Experiment gives bulk HfO2 (phase not stated) a band gap of 5.9 eV. r2SCAN gives a (1 0 0) slab of HfO2 in P42/nmc, #137 (8.9 Å slab) (remark: doubtful: the cell's symmetry or starting geometry may have kept it from a lower structure) a calculated VBM–CBM gap of 3.72 eV. r2SCAN predicts that L12 NbCo3 in Pm-3m has an atomic volume of 11.7 Å³/atom. HISS predicts that a zirconium-for-niobium substitution (ZrNb) (site 3 of 4) in Ta2Nb4As3P3 in P1, #1 (substituted fraction x = 1/16) has a density of states within about 0.4 eV of the Fermi energy of 0.165 states/eV per atom. r2SCAN predicts that a neutral nitrogen-site vacancy (VN) (next to 6 Nb) in TaNb7N5 in Amm2, #38 (cell size N_atoms = 26) has a density of states within about 0.4 eV of the Fermi energy of 0.586 states/eV per atom. HSE06 gives a (010) film of Ga2PAs (about 14 Å thick ({11-20} on the underlying hexagonal axes), with Sb for the outermost As) a calculated VBM–CBM gap of 1.15 eV. r²SCAN+SOC predicts that a (1 1 0) slab of ZrTiMoPd in F-43m, #216 (9.1 Å slab) (remark: doubtful: it includes the strain energy of another functional's geometry) has a specific surface energy of 2.11 J m⁻². r²SCAN+SOC predicts that a niobium-for-tantalum substitution (NbTa) (site 1 of 2) in Ta4AlB10 in P6/mmm, #191 (25% Nb substitution) has a density of states within about 0.4 eV of the Fermi energy of 0.246 states/eV per atom. r2SCAN gives a strontium-for-barium substitution (SrBa) in BaP3 in P21/c, #14 (substituted fraction x = 1/8) a substitution energy E_sub of 0.36 eV.